With PBE, we obtain for tantalum monoboride (TaB) [Fm3̄m, No. 225] a density of 13.11 g/cm³, an energy above competing phases of 154 meV/atom, a cohesive energy of 7.86 eV/atom and a states at Fermi level of 0.17 per eV per atom. As measured, TaB (Cmcm) has a density of 14 g/cm³ (ceramic, bulk density).

With r²SCAN+U, we obtain for orthorhombic sodium manganese(III) oxide a density of 4.23 g/cm³ and an energy above competing phases of -73 meV/atom. In experiments on it, the density is 4.2 g/cm³ (β).

With r²SCAN+rVV10, we obtain for B₈Se₁₂S₃I₆ [P2₁/m, No. 11] a density of 3.77 g/cm³, an energy above competing phases of 46 meV/atom and a cohesive energy of 3.62 eV/atom.

Calculations on Fe₇SnN₂ [P4/mmm, No. 123] with PBE yield a density of 8.08 g/cm³, an energy above competing phases of 23 meV/atom, a cohesive energy of 4.84 eV/atom and a states at Fermi level of 0.80 per eV per atom.

Calculations on NbIrGe [Pnma, No. 62] with PBE yield a density of 12.49 g/cm³, an energy above competing phases of -40 meV/atom, a cohesive energy of 6.54 eV/atom and a states at Fermi level of 0.24 per eV per atom.

Calculations on PdAu₂Bi₃ [P6₃/mcm, No. 193] with r2SCAN yield a density of 12.64 g/cm³, an energy above competing phases of -16 meV/atom, a cohesive energy of 3.08 eV/atom and a states at Fermi level of 0.40 per eV per atom.

Calculations on Rb₃SrCa₂Bi₃ [Pmmn, No. 59] with PBE yield a density of 4.26 g/cm³, an energy above competing phases of -9 meV/atom and a cohesive energy of 2.41 eV/atom.

With r2SCAN, we obtain for Ca₃Ga₄Al₅ [P4/mmm, No. 123] a density of 3.77 g/cm³, a cohesive energy of 3.17 eV/atom and a states at Fermi level of 0.297 per eV per atom.

With r²SCAN+rVV10, we obtain for Mg₄TeSe₂S [I4̄2m, No. 121] a density of 3.22 g/cm³, an energy above competing phases of 42 meV/atom and a cohesive energy of 3.66 eV/atom.

With r2SCAN, we obtain for KTi₂OTe₂ [P4/mmm, No. 123] a density of 4.73 g/cm³, an energy above competing phases of -36 meV/atom, a cohesive energy of 4.61 eV/atom and a states at Fermi level of 0.28 per eV per atom.

With r2SCAN, we obtain for NiPt₂Al₃ [P3̄m1, No. 164] a density of 10.76 g/cm³, an energy above competing phases of 69 meV/atom, a cohesive energy of 5.36 eV/atom and a states at Fermi level of 0.36 per eV per atom.

With r2SCAN, we obtain for MgFe₂CrO₆ [Pna2₁, No. 33] a density of 4.60 g/cm³, an energy above competing phases of 85 meV/atom and a cohesive energy of 5.19 eV/atom.